DFT results

Ia-3 Y$_{2}$O$_{3}$(110) grown on F-43m InAs(110) by r2SCAN+rVV10 → W$_{sep}$ 0.617 J m⁻², shortest interatomic distance across the interface 2.15 Å, interface dipole potential step ΔV -1.48 eV
TiC(001) (rock salt structure)/Cr(110) interface by r2SCAN+rVV10 → W$_{sep}$ 3.47 J m⁻², metal–substrate work of adhesion W$_{a}$ (not exceeding 2σ_metal) 3.47 J m⁻², Young's contact angle 83.8 °, interface distance d$_{int}$ 1.61 Å
Pnma GdGaO3(110) on P42/mnm TiO2(101) by r2SCAN+rVV10 → W$_{sep}$ 1.88 J m⁻², shortest interatomic distance across the interface 1.92 Å, interface dipole potential step ΔV -1.12 eV
Fd-3m La$_{2}$Hf$_{2}$O$_{7}$(110) grown on Pm-3m SrTiO$_{3}$(110) by r2SCAN+rVV10 → W$_{sep}$ 1.01 J m⁻², shortest interatomic distance across the interface 1.97 Å, interface dipole potential step ΔV -0.574 eV
I4$_{1}$/amd YSi$_{2}$(001) grown on Fm-3m Pd(100) by r2SCAN+rVV10 → W$_{sep}$ 5.41 J m⁻², shortest interatomic distance across the interface 2.33 Å, contact potential V$_{c}$ -0.710 eV
Fm-3m YP(100) grown on Fm-3m RbF(100) by r2SCAN+rVV10 (remark: this method failed a lab check: work of separation) → W$_{sep}$ 0.698 J m⁻²
Pm-3m NbO(100) grown on Fm-3m Au(100) by r2SCAN+rVV10 → W$_{sep}$ 3.56 J m⁻², shortest interatomic distance across the interface 2.75 Å, contact potential V$_{c}$ -2.17 eV
Fm-3m RbI(100) grown on Pm-3m RbAu(110), coincidence cell 2 by r2SCAN+rVV10 → W$_{sep}$ 0.247 J m⁻², shortest interatomic distance across the interface 3.45 Å, interface dipole potential step ΔV 0.274 eV
Cmc2$_{1}$ Bi$_{2}$SiO$_{5}$(100) grown on Fd-3m Si(100) by r2SCAN+rVV10 → W$_{sep}$ 2.96 J m⁻², shortest interatomic distance across the interface 1.63 Å, interface dipole potential step ΔV -1.59 eV
F-43m AlSb(110) grown on F-43m ZrCoBi(110) by r2SCAN+rVV10 → W$_{sep}$ 2.10 J m⁻², shortest interatomic distance across the interface 2.55 Å, interface dipole potential step ΔV 0.206 eV
Cmcm ZrSi2(010) on Im-3m Ta(100) by r2SCAN+rVV10 → W$_{sep}$ 4.53 J m⁻², shortest interatomic distance across the interface 2.47 Å, contact potential V$_{c}$ 1.35 eV
GaPO$_{4}$(01−12) (berlinite structure)/Ir(111) interface by r2SCAN+rVV10 (remark: this method failed a lab check: a work of adhesion's change between two substrates) → W$_{sep}$ 1.08 J m⁻², metal–substrate work of adhesion W$_{a}$ (not exceeding 2σ_metal) 1.08 J m⁻², Young's contact angle 129 °